Calculations on C4Cl6 (space group C2/m) (at 6 GPa) with rVV10 yield a directionally averaged hole effective mass (harmonic mean) of 1.058 m0.
With DFT (PBEsol), we obtain for MgMoN2 (space group P63/mmc) (+3% biaxial strain in the (0001) plane, other dimensions held) (remark: doubtful: the gap is so narrow that the bands may be inverted) a directionally averaged hole effective mass (harmonic mean) of 0.392 m0.
With optB88-vdW, we obtain for InO4Ta (space group Cmcm) a directionally averaged hole effective mass (harmonic mean) of 1.583 m0.
Calculations on AgK5O2Se (space group P4/mmm) (+2% uniaxial strain along [001], other dimensions held) with PBEsol+D3 (remark: doubtful) yield a directionally averaged hole effective mass (harmonic mean) of 2.295 m0.
Calculations on AsF5Fr2O (space group I4mm) with DFT (PBEsol) (remark: doubtful: the cell isn't fully relaxed) yield a directionally averaged hole effective mass (harmonic mean) of 2.518 m0.
With r2SCAN meta-GGA, we obtain for AlAs2In4P3 (space group Imm2) a directionally averaged hole effective mass (harmonic mean) of 0.344 m0, a Voigt–Reuss–Hill shear modulus of 35.08 GPa, an isotropic Young's modulus in the Voigt–Reuss–Hill (VRH) scheme of 89.73 GPa, a polycrystalline Poisson's ratio ν (Hill average) of 0.279 and a hardness (Vickers, empirical estimate) of 5.297 GPa.
With r2SCAN meta-GGA, we obtain for CdHg2S4Zn (space group P1) a directionally averaged hole effective mass (harmonic mean) of 0.235 m0 and a total-energy difference E − E(ordered I-42m) of 7.710 meV per atom.
Calculations on CHP5O3 (space group Cc) with r²SCAN+D3(BJ) (remark: doubtful) yield a directionally averaged hole effective mass (harmonic mean) of 1.371 m0.